Simulation summary

DFT-PBE predicts that an AgCuBr₂(112̄0) slab in R3m (4.2 Å thick layer) has a surface energy of 0.04 J/m2.
DFT-PBE gives La₂YS₃ in Immm a density of 5.350 g/cm³, a mean distance to the nearest neighbour of 2.840 Å, a lattice constant a of 4.053 Å, a lattice constant b of 5.779 Å, a lattice constant c of 12.27 Å and a mean distance from La to its 6 nearest neighbours of 2.915 Å.